{"compound": "K4Nb3O12Sb", "space_group": "Cm", "method": "r2SCAN meta-GGA", "net magnetic moment [μB/atom]": 0.00}
{"compound": "Ag3AlCd2Ho2", "space_group": "R-3m", "method": "r2SCAN meta-GGA", "formation energy [eV/atom]": -0.30}
{"compound": "rutile O2Sn", "space_group": "P42/mnm", "method": "r²SCAN+rVV10", "hole mass in the heaviest direction [mₑ]": 1.90, "holes' distance to the next band at their edge [eV]": 0.77, "electrons' least distance to the next band, among the states near their edge [eV]": 4.88, "holes' least distance to the next band, among the states near their edge [eV]": 0.64}
{"compound": "AgTaO3", "space_group": "P4/mbm", "method": "r2SCAN meta-GGA", "mean electron effective mass [m_e]": 0.46}
{"compound": "ordered Ge0.875Si0.125", "space_group": "P-43m", "method": "r²SCAN+rVV10", "net magnetic moment [μB/atom]": 0.00}
{"compound": "Cs2Se2Te", "space_group": "Imm2", "method": "r²SCAN+rVV10", "net magnetic moment [μB/atom]": 0.00}
{"compound": "O7PdSm4", "space_group": "C2/m", "method": "r2SCAN meta-GGA", "formation energy [eV/atom]": -3.19}
{"compound": "KO2Sc", "space_group": "R-3m", "method": "an independent-particle absorption spectrum (r²SCAN+rVV10, shifted to HSE06's gap)", "birefringence at 589 nm": 0.087, "refractive index at 589 nm": 1.88, "calculated height of the onset of absorption above the band gap [eV]": 0.53}